Simulation summary

| formula | symmetry | theory | result |
|---|---|---|---|
| Fe3Ge | Pmmn | r2SCAN | interband ε2 (3 eV) 13; interband ε2 (5 eV) 7.4 |
| Ti4VN | Cmc21 | r2SCAN | mean Bader basin volume (Ti) 13.5 Å³; mean Bader basin volume (V) 21.9 Å³; mean Bader basin volume (N) 11.6 Å³ |
| La3Mg2Ga | Cmmm | r2SCAN | elastic constant (C44) 36.9 GPa; elastic constant (C55) 35.2 GPa; elastic constant (C66) 11.5 GPa |
| In2F3 | P-1 | HSE06 | computed band gap 0.8 eV |
| Y3PtAu2 | P4/mmm | r2SCAN | plasma frequency 5.50 eV; rms Fermi velocity 6.42 ×10⁵ m/s; resistivity times mean free path 11.3 ×10⁻¹⁶ Ω m²; lowest plasma frequency 4.98 eV; highest plasma frequency 5.74 eV; resistivity times mean free path along best axis 10.3 ×10⁻¹⁶ Ω m² |
| Mn3I7Br | P3m1 | r2SCAN+U+rVV10 | electrons per atom (filled shells, Mn 3d) 5.2; band centre from the Fermi level (filled shells, Mn 3d) -4.07 eV; electrons per atom (filled shells, I 5p) 5.4; band centre from the Fermi level (filled shells, I 5p) -1.91 eV; electrons per atom (filled shells, Br 4p) 5.6; band centre from the Fermi level (filled shells, Br 4p) -2.86 eV |
| H14B12O12 | P21/c | r2SCAN+rVV10 | electrons per atom (filled shells, H 1s) 0.4; band centre from the valence band top (filled shells, H 1s) -8.46 eV; electrons per atom (filled shells, B 2p) 1.9; band centre from the valence band top (filled shells, B 2p) -5.22 eV; electrons per atom (filled shells, O 2p) 4.9; band centre from the valence band top (filled shells, O 2p) -5.35 eV |
| FrTcO4 | I41/amd | r2SCAN | mean Bader charge (Fr) 0.95 e; mean Bader charge (Tc) 2.58 e; mean Bader charge (O) -0.88 e |
| γ′-Fe3PdN | - | r2SCAN | states at the Fermi level 0.66 per eV per atom |
| ScPtIn5 | P4/mmm | r2SCAN | wavelength (dip in reflectance) 440 nm; reflectance (dip in reflectance) 55 % |
| BaLaAuSe3 | P21/m | r2SCAN+rVV10 shifted to the HSE06 gap | refractive index at long wavelengths 2.63; electronic permittivity 6.91; refractive index at 589 nm 2.98; birefringence at long wavelengths 0.113; birefringence at 589 nm 0.156; onset of direct absorption at 1 per μm 1.54 eV |
| MgZrAg2 | P4/mmm | r2SCAN | plasma frequency 6.02 eV; rms Fermi velocity 6.87 ×10⁵ m/s; resistivity times mean free path 10.0 ×10⁻¹⁶ Ω m²; lowest plasma frequency 5.23 eV; highest plasma frequency 6.38 eV; resistivity times mean free path along best axis 9.00 ×10⁻¹⁶ Ω m² |
| ZnS | P3m1 | r2SCAN+SOC | valence spin splitting 0.00 meV; conduction spin splitting 0.00 meV |
| Ba9As4S15 | R3m | r2SCAN+SOC | valence spin splitting 0.00 meV; conduction spin splitting 1 meV |
| C15H11Cl2N3O2S | P-1 | r2SCAN+rVV10 | electron mass (at 23° from a) 5.8 m_e; electron mass (at 21° from the normal to the ab plane) 16 m_e; electron mass (at 4° from b) 50 m_e |
| SrHgAs2O7 | P-1 | r2SCAN | electron mass (at 3° from a) 0.32 m_e; electron mass (at 8° from the normal to the ac plane) 0.43 m_e; electron mass (at 7° from c) 0.52 m_e |
| ZrTi2 | Cmcm | r2SCAN | electrons per atom (filled shells, Zr 4d) 3.3; band centre from the Fermi level (filled shells, Zr 4d) -1.67 eV; electrons per atom (filled shells, Ti 3d) 2.9; band centre from the Fermi level (filled shells, Ti 3d) -1.31 eV |
| Nb2NiSi2 | C2/m | r2SCAN | mean Bader basin volume (Nb) 14.4 Å³; mean Bader basin volume (Ni) 13.0 Å³; mean Bader basin volume (Si) 14.6 Å³ |
| G-phase Ti6Co7Al16 | - | r2SCAN | volume 14 Å³ per atom |
| Na2Ti(BO3)2 | C2/m | HSE06 | computed band gap 4.1 eV |
| Y3Sn5Bi2 | Cmmm | r2SCAN+rVV10 | interband ε2 (0.5 eV) 120; interband ε2 (0.75 eV) 75; interband ε2 (1 eV) 50; interband ε2 (1.25 eV) 38; interband ε2 (1.5 eV) 29; interband ε2 (2 eV) 23 |
| wurtz-kesterite Ag2FeSiS4 | - | r2SCAN shifted to the HSE06 gap | onset of direct absorption at 1 per μm 2.93 eV; computed onset above band gap 0.12 eV; onset of direct absorption at 10 per μm 3.30 eV; direct absorption at 589 nm 0.00 per μm; efficiency of an ideal solar cell 0.5 μm thick by direct absorption 4.6 % |
| Sc16O15 | R-3m | r2SCAN | electrons outside the atoms per formula unit 0.03 |
| FrAsSe3 | P21 | r2SCAN+rVV10 | energy above hull 0.0 meV/atom; density 5.17 g/cm³; formation energy with spin-orbit coupling -0.591 eV/atom |